Calculated properties

| formula | case | theory | remark | thermodynamic transition level ε(0/-1) relative to the valence band maximum of amorphous HfO2 [eV] |
|---|---|---|---|---|
| defect complex of an oxygen vacancy and an added hydrogen atom near the a-HfO2/a-SiO2 heterointerface (model 2) | depth in a-HfO2 = 0.3 Å, relative to interface 1 | DFT-HSE06 | one site in one model; a metastable level; this method missed its lab check | 3.83 |